Computed values

At the the relaxation of a second structure type (r2SCAN+rVV10) level, zinc-blende GaBi (F-43m) shows a DFT energy gap change upon transition to the B1 (rock-salt) phase of 0.00 eV and a volume change on transformation to the rock-salt structure of -18.6 %. According to the relaxation of a second structure type (r2SCAN), LiCl (P63mc) has a DFT energy gap change upon transition to the B1 (rock-salt) phase of 0.61 eV and a volume change on transformation to the rock-salt structure of -18.3 %.